DFT results

A 2D form of Mo3Se2STe3 was studied in PBEsol, where its mixing energy relative to isostructural MoSTe and MoSeTe sheets equals 2.895 meV atom⁻¹.